LDA on r²SCAN+rVV10 geometries run on short-circuited Mo(110)/ZrO₂(001)/Mo(110) capacitor with a polar Pca2_1 film, 8 cation planes thick, bcc Mo strained to fit the film, abrupt single-domain model, polarization counted from cubic fluorite, with 1/2 H added for each outermost cation at its top interface, polarized away from the top interface (remark: not checked against measurements; includes any change in the interface's reconstruction) finished: hydrogenation energy of the interface relative to the stoichiometric one, referenced to H₂ at 0 K, uncorrected = -0.63 eV per H added